Computed values

r2SCAN on r2SCAN+rVV10 geometries gives one Ar atom in amorphous ZrSiO4 (at one cell's bottleneck, in a ring of 3 Zr, 4 Si and 7 O atoms, centred 1.46 Å from the nearest atom of the undisturbed glass, closest contact Ar to O 2.47 Å) (remark: not checked against measurements; a learned potential made the glass; bonds of the glass change) an energy barrier for permeation from the gas phase to the highest saddle point on the most favourable path through the glass of 3.23 eV and a migration energy Em (deepest site to the peak of the lowest-barrier path across the glass) of 3.10 eV.